Within DFT-PBEsol, an iron(100) slab [Im-3m, no. 229] (slab thickness 15.3 Å, relaxed 1×1 surface cell, interlayer spacing at the cut 1.39 Å) is found to have a work function Φ of 4.04 eV. As measured, it has a work function of 4.67 eV (bcc, single crystal, (100) face).